Computed values

r2SCAN ΔSCF on HSE06 geometries gives an Al atom (bonded to 4 O at 1.77 to 1.87 Å and 1 Al at 2.80 Å; 1.9 Å from the defect's centre; 3.8 Å into the amorphous Al2O3 from the interface) at an O vacancy (charge 0; 4.2 Å into the amorphous Al2O3 from the interface) in a stack of non-crystalline ZrO2 layer over a non-crystalline Al2O3 underlayer (remark: atoms' shifts narrowly missed their lab check; one small model of the interface; the frozen core made Al's shifts 12% off in test molecules) a core-level Al 2p binding-energy shift (relative to the mean line inside the amorphous Al2O3 without the defect) of -0.55 eV.